Computed values

NOV₂ (#123) by DFT-PBEsol (remark: doubtful: it includes the strain energy of another functional's geometry) => mixing enthalpy with respect to Fm-3m VO and Fm-3m VN -16.32 meV/atom